rev-vdW-DF2 predicts that the bond scission of adsorbed AlHCl2 that gives AlCl2* and H* on molybdenum (110) (remark: this method puts whole depositions too far uphill) has a reaction energy with each species adsorbed separately of -0.24 eV.

r2SCAN meta-GGA gives a Si vacancy near the interface of nitrided SiO2 on 4H-SiC(11-20) (2.2 Å into the 4H-SiC from interface 1) (remark: one site in one model; shallow levels aren't counted; a nearby site is lower; a lower state of another sort isn't counted; the defect moves or rebonds away from this site; includes a wider rearrangement of the stack; a broken-symmetry spin state) a most stable defect charge state at the valence-band edge of 4H-SiC of 2 e and a stable charge state for EF at the 4H-SiC conduction band minimum of -3 e.

transition-state theory on HSE06-D3(BJ)//r2SCAN+rVV10 gives the reaction Ru(PhEt)(Et-chd·H)* + H2 → RuH(PhEt)(Et-chd·H)* + H* (with that H on an atom that held the fragment) on O-Ru(PhEt)(Et-chd·H)* on a-TiO2 (4.1 OH per nm²), formed by reaction of Ru(PhEt)(Et-chd) with O-H* (10 Pa gas pressure, 1.46 nm² cell) (remark: not checked against measurements; a by-product's leaving isn't counted; a lower path may exist; a product has no bond to the surface, and might desorb; one patch of a glass that a learned potential made; other bonds change too; the precursor's own reaction is doubtful; the product can fall back, so it assumes a further step that takes 1 s; with estimated vibrations) a log10 of the site-normalised net rate (s⁻¹) at 150 °C, parallel reactions not considered of -9.2, a log10 of the site-normalised net rate (s⁻¹) at 250 °C, parallel reactions not considered of -7.5, a log10 of the site-normalised net rate (s⁻¹) at 350 °C, parallel reactions not considered of -7.9 and a log10 of the site-normalised net rate (s⁻¹) at 450 °C, parallel reactions not considered of -8.2.

HSE06 hybrid DFT gives (Mg, Ta)-codoped w-GaN with Mg on 16.7% and Ta on 8.33% of cation sites (unstressed, disorder represented by a single Ga36Mg8Ta4N48 quasirandom cell) (remark: not checked against measurements) a lattice constant a of 3.240 Å and a c-axis length of 5.209 Å.

r2SCAN ΔSCF predicts that a H–Si defect pair (H_i–Si_N) in β-Si3N4 [P6_3/m] (charge 0, on the N site with 3 Si at 1.73 to 1.74 Å, atom: Si with 1 H at 1.48 Å and 3 Si at 2.12 to 2.14 Å, part of the defect) (remark: such values missed their lab check; the frozen core may make Si's shifts 10 to 20% too large) has a Si 2p core-electron binding energy shift (ΔCEBE) relative to the pristine lattice of -3.96 eV, an initial-state Si 2p binding-energy shift with respect to the pristine crystal of -3.43 eV and a final-state relaxation contribution to the Si 2p BE shift from the perfect-lattice value of -0.53 eV.

LAK on r2SCAN geometries gives an H atom (neighbours Ga at 1.65 Å (which has 4 O), In at 2.13 Å (5 O), In at 2.44 Å (5 O); nearest O at 2.39 and 2.41 Å) at interstitial H (charge -1; as H on metal; nearest metals Ga at 1.7 Å, In at 2.1 Å, In at 2.4 Å, Zn at 2.8 Å and In at 3.0 Å) in amorphous mixed oxide of indium, gallium and zinc in the atomic proportions 1:2:1 (remark: such values missed their lab check, which had only other elements; a learned potential made the glass; usually not the lowest form at this charge; includes a lasting rearrangement of the glass) a ²H quadrupole coupling constant C_Q of 0.042 MHz and a η (EFG) of 0.84.

B2GP-PLYP-D3(BJ)//ωB97X-D3(BJ) predicts that the gas-phase electron-impact dissociative ionization V(O)H3 + e⁻ → O⁺ + VH3 + 2e⁻ (remark: not checked against measurements) has a thermodynamic threshold (T = 0 K) of 20.48 eV.

transition-state theory on r2SCAN+rVV10 predicts that the reaction H2S(g) → SH* + H* (dissociative adsorption) at the two atoms of one dimer (bare Si and bare Si) on 2×1-reconstructed clean Si(001) (2.36 nm² supercell) (remark: this method missed its lab check on barriers) has a log10 of the rate coefficient in s⁻¹ for crossing the barrier out of the adsorbed state at 400 °C of 11.5, a log10 of the rate coefficient in s⁻¹ for crossing the barrier out of the adsorbed state at 600 °C of 11.7, a log10 of the rate coefficient in s⁻¹ for crossing the barrier out of the adsorbed state at 800 °C of 11.9 and a log10 of the rate coefficient in s⁻¹ for crossing the barrier out of the adsorbed state at 1000 °C of 12.0.

rev-vdW-DF2 gives CH3N(CH2)CH2CH2N(CH3)CH3 adsorbed on Al/Co-terminated CoAl(110) a net QTAIM charge on the adsorbate of -0.51 e, a ΔΦ upon adsorption (1 adsorbate per 0.91 nm²) of -1.57 eV and a harmonic ν_max of the adsorbate of 3030 cm⁻¹.

rev-vdW-DF2//r2SCAN+rVV10 predicts that TaF5/α-cristobalite SiO2(101), single-silanol density 4.9 nm⁻² (undissociated, 0.61 molecules/nm²) (remark: the same calculation in r2SCAN+rVV10 missed its lab check; counts from the monomer, though the vapour can be largely dimers) has a ΔE_ads (negative means binding) of -1.14 eV.

r2SCAN on HSE06 geometries gives a silicon–carbon divacancy (Vac_Si–Vac_C) in 4H-SiC (4H polytype, charge +1, spin 3/2, on the hexagonal site of C and the hexagonal site of Si, about C3v symmetry, nucleus: Si with 4 C at 1.84 to 1.90 Å, 1.84 Å from the atom with the most spin, mean of 6 alike) (remark: a state with opposed spins is lower; not HSE06's ground state) a N↑ − N↓ in the atom's Voronoi cell of 0.008 electrons.

r2SCAN + T-matrix and Boltzmann transport predicts that Ru incorporated on the Si sublattice in zinc-blende Ge0.5Si0.5 (ordered cell, neutral defect density 1e20 cm⁻³) (remark: this method missed its lab check; the real, disordered material conducts heat much less well) has an average phonon-defect relaxation rate 1/τ at 0.5 THz, mass mismatch only of 0.010 ns⁻¹, an average phonon-defect relaxation rate 1/τ at 1 THz, mass mismatch only of 0.19 ns⁻¹, an average phonon-defect relaxation rate 1/τ at 1.5 THz, mass mismatch only of 1.4 ns⁻¹, an average phonon-defect relaxation rate 1/τ at 2 THz, mass mismatch only of 9.1 ns⁻¹, an average phonon-defect relaxation rate 1/τ at 3 THz, mass mismatch only of 44 ns⁻¹ and an average phonon-defect relaxation rate 1/τ at 4 THz, mass mismatch only of 20 ns⁻¹.

PBEsol + Landauer transport gives the (41-54) TB in MoP (WC structure) (remark: the same calculation in r2SCAN missed its lab check on pure metals' clean boundaries) a resistance-area product of 1.62 fΩ m², a mean electron reflection probability of 52.8 % and an area-normalised Landauer conductance, G/A of 0.3260 ×10¹⁵ S/m².

r2SCAN+rVV10//rev-vdW-DF2 gives the surface reaction HI(ads) → H(ads) + I(ads) on Al/Sc-terminated Al3Sc(111) (remark: the same calculation in rev-vdW-DF2 missed its lab check; the saddle is mainly another motion than the bond's breaking) a transition-state energy relative to the adsorbed reactant of 0.09 eV and a transition-state energy referenced to the vapour-phase reactant of -0.43 eV.

PBE0-D3(BJ) gives gaseous MoO2Cl2(C2H4) a R(Mo-O), central atom-ligand of 1.661 Å, a R(Mo-Cl), central atom-ligand of 2.254 Å, a shortest Mo-C distance, centre to ligand of 3.518 Å, a d_max(Mo-C), center to ligand of 3.622 Å, a q(Mo) of the central atom, IAO of 1.57 e and an atoms-in-molecules (AIM) charge of the central Mo atom of 2.49 e.

r2SCAN+rVV10 gives a surface Al atom (bonded to 3 O, and to N of the adsorbate; 0.3 Å above the adsorbate-free surface's top heavy atom) beside intact adsorbed HNMe2 on clean α-Al2O3(0001) surface (at a coverage of 0.73/nm²) an interatomic distance between bonded Al and O atoms of 1.72 Å and a length of the Al-N bond to the adsorbed species of 1.96 Å.

ωB97M-V/SMD//B3LYP-D4 gives the aqueous cleavage of the Si-Sn bond of SiH3-SnH3 (a cluster model of SiGeSn) by OH⁻ (3 further explicit waters, etchant at 1 mol/L, an alternative to the lowest path found, direct path with no adduct) (remark: this method missed its lab check; a structure keeps a stray imaginary mode) an activation free energy at 25 °C (largest rise from the reactants or any earlier minimum) of 56.7 kJ mol⁻¹.

RPBE//rev-vdW-DF2 gives dissociation of adsorbed SiH2F2 into adsorbed SiHF2 and an adsorbed H atom on Si-terminated IrSi(011) (axes b < a < c) (remark: the path may rise further; only an estimate, as no saddle converged; further bonds break past the saddle; the reactant is unbound in this method, so this means little) a transition-state energy relative to the adsorbed reactant of 0.28 eV.

DFT (PBEsol) gives the band of the rock of NH2 bonded to Al (the 3rd highest in wavenumber of 3 such; 2 modes per cell) on AlN(0001), with NH2 on three in four of the top Al atoms and NH3 on the rest (1.0 nm² cell) (remark: not checked against measurements; the slab has an unscreened polarization field) an IR intensity per cell with the field normal to the surface of 0.0 km/mol.

ωB97M-V//r2SCAN+rVV10 predicts that the reaction In(NH3)* + 3 F* → In vacancy + InF3(NH3)(g) at a top In atom (originally bonded to 3 O and 3 F) on bixbyite-structure In2O3(111) fluorinated to 3.4 F per nm² (1.78 nm² supercell) (remark: not checked against measurements; a state may be metastable) has a ΔE_des of the etch product of 6.01 eV.

optB88-vdW on rev-vdW-DF2 geometries predicts that an ordered monolayer of the phosphonic acid C8H19O3P (R-PO(OH)2 → RPO3* + H2, R = octyl) on Ru(0001) (clean surface) (coverage 4.54 molecules nm⁻², 2 per surface cell) (remark: this kind of calculation missed its lab check; such changes were mostly too negative; noisy by about 0.05 eV) has a work function shift ΔΦ on coating of -1.14 eV.

HSE06 on r2SCAN geometries gives an In atom (with a share of the trapped electrons; neighbours O at 2.15, 2.19, 2.41, 2.41 and 2.47 Å; nearest metal In at 2.86 Å; 1.87 Å from the defect) at an O vacancy (charge 0; the missing O was bonded to 3 In and 1 Ga; nearest metals In at 1.5 Å, In at 1.9 Å, Ga at 2.4 Å, In at 2.8 Å and Zn at 3.2 Å) in amorphous mixed oxide of indium, gallium and zinc in the atomic proportions 2:1:1 (remark: such values missed their lab check, which had only other elements; a learned potential made the glass; includes a lasting rearrangement of the glass) a ¹¹⁵In NQCC (C_Q) of -364 MHz and a η (EFG) of 0.43.

r2SCAN+rVV10 gives a shorted capacitor of tetragonal (P4mm) BaTiO3 (001) between SrO-ended SrRuO3(001) electrodes (13 cation planes thick, ending in TiO2, cubic perovskite SrRuO3 strained to fit the film, abrupt single-domain model, planes counted from the interface that the polarization points away from) (remark: not checked against measurements) a layer-resolved density of states at EF for cation layer 7 of 4.1e-05 per eV per cation, a layer-resolved density of states at EF for cation layer 8 of 1.9e-06 per eV per cation, a layer-resolved density of states at EF for cation layer 9 of 0.00026 per eV per cation, a layer-resolved density of states at EF for cation layer 10 of 3.1e-05 per eV per cation, a layer-resolved density of states at EF for cation layer 11 of 0.0037 per eV per cation and a layer-resolved density of states at EF for cation layer 12 of 0.0012 per eV per cation.

r2SCAN meta-GGA gives a H–Na defect pair (H_i–Na_Zn) in cubic ZnS (charge 0, C3v symmetry, local vibrational mode: the highest of 8, mainly a stretch of S-H) a harmonic vibrational frequency of 2624 cm⁻¹, a harmonic wavenumber for a supercell of 64 lattice sites with single-k-point sampling of 2613 cm⁻¹, a harmonic frequency with the defect's H replaced by D of 1883 cm⁻¹ and a harmonic frequency with ³⁴S substituted for ³²S at a site 1.35 Å from the defect's H of 2622 cm⁻¹.

HSE06 hybrid DFT gives Si in an interstitial position in GeAsSe [Pnna] (remark: a lower state may be missing; this method missed its lab check) a (2+/1+) double donor level above the valence band of 0.71 eV and a (2+/1+) double donor level below the conduction band of 1.60 eV.

DD-PBE0 on r2SCAN geometries predicts that amorphous AlN with one added Zn atom (EF = Eg/2 above the VBM) (remark: not checked against measurements; a learned potential made the glass; no lower charge was tried) has a thermodynamically stable charge state of 2 e.

LAK gives Chevrel-phase Mo6YS8 [R-3] (DFT-r2SCAN optimised crystal structure) a resistivity–mean free path product for transport along a, constant-λ approximation of 106 ×10⁻¹⁶ Ω m², a c-axis ρ₀λ figure of merit in the constant-mean-free-path approximation of 23.0 ×10⁻¹⁶ Ω m² and a resistivity times electron mean free path (same λ for all states, from the directional mean of the conductivity) of 48.1 ×10⁻¹⁶ Ω m².

r2SCAN ΔSCF predicts that a Zn atom (neighbours O at 1.97, 2.01 and 2.02 Å; H at 1.62 Å; nearest metal Zn at 2.82 Å; 1.62 Å from the defect) at an O vacancy holding two H (charge 0; as two H on metals; the missing O was bonded to 1 In and 3 Zn; nearest metals Zn at 1.9 Å, Zn at 2.1 Å, Zn at 2.3 Å, In at 2.6 Å and Zn at 3.1 Å) in amorphous mixed oxide of indium, gallium and zinc in the atomic proportions 1:1:4 (remark: not checked against measurements; a learned potential made the glass) has a Zn 2p core-level shift (CLS) from the mean Zn binding energy in the pristine film of 0.40 eV.

r2SCAN on HSE06 geometries gives F on O's site next to F on O's site in monoclinic HfO2 [P21/c] (charge -1, spin 1/2, on the O site with 3 Hf at a mean 2.08 Å and the O site with 3 Hf at a mean 2.08 Å, about C1 symmetry) a N↑ − N↓ summed over all F atoms of 0.02 electrons, a N↑ − N↓ summed over all Hf atoms of 0.66 electrons and a N↑ − N↓ summed over all O atoms of 0.31 electrons.

r2SCAN on PBEsol geometries predicts that N atoms randomly occupying interstitial sites in NiSi2 [Fm-3m] (5.8 defects per 100 lattice sites) (remark: not fully relaxed) has an electronic density of states at the Fermi energy, N(EF) of 0.23 states/(eV atom).

HSE06 on r2SCAN+rVV10 geometries predicts that Ti-alloyed polar Pca2₁ Hf0.5Zr0.5O2 with Ti on 6.25% of cation sites (+3% biaxially strained (111) film, disorder represented by a single Hf15Zr15Ti2O64 SQS, concerted polarization flip along the tetragonal pathway) (remark: not checked against measurements) has a barrier height for polarization switching of 31.2 meV per formula unit.

r2SCAN with semicore states gives a Zn atom (bonded to 5 O at 1.94 to 2.20 Å) in amorphous In-Ga-Zn oxide (In:Ga:Zn = 1:3:6) (defect-free, quenched sample 2) (remark: such values missed their lab check; a learned potential made the glass; the sign means little, as η is near 1) a zinc-67 quadrupolar coupling C_Q of -9.6 MHz.